Calculated properties

Compound & Symmetry & Functional & Remark & Formation energy [eV per atom] \\
\hline
NbWTiO9 & P3m1 & hybrid DFT (HSE06) & - & -1.9 \\
InGaPBi & P3m1 & r2SCAN+D3(BJ) & - & -0.2 \\
Sr2AuN & R-3m & PBEsol+D3 & - & -0.7 \\
Mg3ZnSe2Te2 & Amm2 & DFT (LDA) & doubtful: it includes the strain energy of another functional's geometry & -0.9 \\
TiMoSSe3 & P3m1 & DFT-PBEsol & doubtful: it includes the strain energy of another functional's geometry & -0.9 \\
La2Co2Al & Immm & MACE-MPA-0 (machine-learned potential) & doubtful: it relaxed to a cell whose proportions differ from the given one's by over 8% & -0.3 \\
ZrNi2B2 & I4/mmm & DFT (LDA) & doubtful: it includes the strain energy of another functional's geometry & -0.7 \\
MnFePt4Ni4 & P2/m & DFT-PBEsol & not the ground state & 0.0 \\